First-principles data

TiRh5Zn2 [I4/mmm], (100) surface, 9.8 Å film | HSE12 | average DOS within approximately ±0.2 eV of the Fermi level: 0.421 states/eV per atom
NbV4W5 [P4/mmm] | r2SCAN+SOC | average DOS within approximately ±0.2 eV of the Fermi level: 0.789 states/eV per atom
MoReS4 [Pmmn], isolated sheet, 1 layer | LDA | average DOS within approximately ±0.2 eV of the Fermi level: 0.563 states/eV per atom
Pt3In [P63/mmc], (0001) facet, 4.6 Å film | r2SCAN | average DOS within approximately ±0.2 eV of the Fermi level: 0.997 states/eV per atom
AuZn2Ga [P4/mmm] | PBEsol | average DOS within approximately ±0.2 eV of the Fermi level: 0.252 states/eV per atom | mean carrier speed at the Fermi energy: 10.36 10⁵ m/s | Voigt–Reuss–Hill shear modulus: 24.01 GPa | modulus of elasticity (Hill average): 66.69 GPa | elastic modulus C11: 99.80 GPa | elastic modulus C12: 90.80 GPa
Ta4SnC2As [P-6m2], (11-20) surface, 8.1 Å film | rev-vdW-DF2 (remark: doubtful) | average DOS within approximately ±0.2 eV of the Fermi level: 0.539 states/eV per atom
ScAgZn2 [Fm-3m], (110) facet, 13.5 Å film | r2SCAN+SOC | average DOS within approximately ±0.2 eV of the Fermi level: 0.365 states/eV per atom
InGa4Bi, (11-20) thin film, about 7 Å thick | N12 (remark: doubtful) | average DOS within approximately ±0.2 eV of the Fermi level: 0.416 states/eV per atom
RuIr2Co, (100) thin film, about 8 Å thick ({110} on the underlying tetragonal axes), with Pt for the outermost Ru | HSE06 | average DOS within approximately ±0.2 eV of the Fermi level: 0.600 states/eV per atom | spin polarization near EF: -17.05 % | largest local spin magnetic moment μ_spin: 2.378 μ_B
Nb6Mo5Co [Immm], (001) surface, 20.2 Å film | r2SCAN | average DOS within approximately ±0.2 eV of the Fermi level: 0.755 states/eV per atom
MgAu2AgAl2 [P-3m1] | HSE06 | average DOS within approximately ±0.2 eV of the Fermi level: 0.209 states/eV per atom
Bi3Sb2Te2 [C2/m] | PBEsol | average DOS within approximately ±0.2 eV of the Fermi level: 0.305 states/eV per atom
Ni5Cu6 [C2/m], (100) surface, 12.2 Å film | MS-PBEl | average DOS within approximately ±0.2 eV of the Fermi level: 1.127 states/eV per atom
LaCo2Zn5, (010) thin film, about 7 Å thick (on the ordered crystal's own axes), with Cd for the outermost Zn | vdW-DF-cx | average DOS within approximately ±0.2 eV of the Fermi level: 0.622 states/eV per atom
In2Ga2S3Se3 [C2] | vdW-DF-cx | average DOS within approximately ±0.2 eV of the Fermi level: 0.114 states/eV per atom
dihafnium sulfide [P-3m1], (11-20) facet, 10.3 Å film | r2SCAN | average DOS within approximately ±0.2 eV of the Fermi level: 0.482 states/eV per atom
TiTaIr2 [P4/mmm], (110) facet, 8.2 Å film | r2SCAN+SOC | average DOS within approximately ±0.2 eV of the Fermi level: 0.826 states/eV per atom
SrMnSb2 [P4/nmm], (100) facet, 8.7 Å film | BLYP (remark: not the ground state) | average DOS within approximately ±0.2 eV of the Fermi level: 0.677 states/eV per atom | spin polarization near EF: 6.28 % | largest local spin magnetic moment μ_spin: 3.046 μ_B
Co2ZnSi [P4/mmm], (110) facet, 3.8 Å film | r2SCAN | average DOS within approximately ±0.2 eV of the Fermi level: 1.180 states/eV per atom
Au3In2Bi2 [C2/m] | PBEsol | average DOS within approximately ±0.2 eV of the Fermi level: 0.396 states/eV per atom
ScVAu4 [P4/mmm] | PBEsol | average DOS within approximately ±0.2 eV of the Fermi level: 0.490 states/eV per atom | spin polarization near EF: 36.21 % | Voigt–Reuss–Hill shear modulus: 52.48 GPa | modulus of elasticity (Hill average): 141.6 GPa | elastic modulus C11: 179.0 GPa | elastic modulus C12: 159.4 GPa
RhPd [P3m1], (11-20) facet, 9.5 Å film | optB88-vdW | average DOS within approximately ±0.2 eV of the Fermi level: 1.796 states/eV per atom
Mg3Y3Ir2Au [P-62m], (10-10) facet, 19.1 Å film | HSE06 | average DOS within approximately ±0.2 eV of the Fermi level: 0.484 states/eV per atom
HfTa4Nb5 [P4/mmm], (110) facet, 9.3 Å film | r2SCAN (remark: doubtful) | average DOS within approximately ±0.2 eV of the Fermi level: 1.397 states/eV per atom
Ti4In2C [I41/amd], (001) facet, 6.4 Å film | PBEsol | average DOS within approximately ±0.2 eV of the Fermi level: 0.982 states/eV per atom
Ti4Co [I4/m], (100) facet, 3.5 Å film | HISS | average DOS within approximately ±0.2 eV of the Fermi level: 0.682 states/eV per atom
FeCoNi [P4/mmm], (110) facet, 3.5 Å film | r2SCAN | average DOS within approximately ±0.2 eV of the Fermi level: 0.836 states/eV per atom | spin polarization near EF: -64.62 % | largest local spin magnetic moment μ_spin: 3.127 μ_B
CoNi2Te2 [Ibam] | PBEsol | average DOS within approximately ±0.2 eV of the Fermi level: 0.544 states/eV per atom
copper peroxide [R-3m], isolated sheet, 1 layer | r2SCAN+D3(BJ) | average DOS within approximately ±0.2 eV of the Fermi level: 1.539 states/eV per atom
TiV2C2, (11-20) thin film, about 7 Å thick (on the ordered crystal's own axes), with Cr for the outermost Ti | LDA | average DOS within approximately ±0.2 eV of the Fermi level: 0.748 states/eV per atom | spin polarization near EF: 13.43 % | largest local spin magnetic moment μ_spin: 1.000 μ_B
WRhPt3Ni [Cmcm], (110) facet, 8.1 Å film | PBEsol | average DOS within approximately ±0.2 eV of the Fermi level: 1.257 states/eV per atom | spin polarization near EF: -14.78 % | largest local spin magnetic moment μ_spin: 0.515 μ_B
Mg4Pt2PdAg [R-3m], (11-20) facet, 9.0 Å film | r2SCAN | average DOS within approximately ±0.2 eV of the Fermi level: 0.353 states/eV per atom